Computed values

Compound & Symmetry & System & Method & Unrelaxed formation energy [eV] & Change of net moment [μB] \\
\hline
tetrafluorophosphorane & P21/c, monoclinic & V(F) (q = 0) center, site 4e at 0.06 0.64 0.92, F-rich & r2SCAN+rVV10 & 5.27 & 1 \\
Sr4P2Se & Fd-3m, cubic & V(Sr) (q = 0) center, Sr-rich & r2SCAN+rVV10 & 5.55 & 2 \\